Simulation summary

Task: estimate the r²SCAN ΔSCF result for Se_O in indium gallium zinc oxide [P2/m] (Ga and Zn ordered in rows, charge 0, on the O site with 1 Ga at 1.94 Å and 3 In at 2.21 to 2.23 Å, atom: Ga with 4 O at 1.90 to 1.93 Å and 1 Se at 2.30 Å, 2.3 Å from the defect) (remark: such values missed their lab check, which had only other elements).
Answer: Ga 2p core-level shift relative to the perfect crystal 0.07 eV, initial-state contribution to the Ga 2p core-level shift relative to the perfect crystal 0.33 eV and ΔE_B(Ga 2p) due to final-state effects (vs. the pristine host) -0.26 eV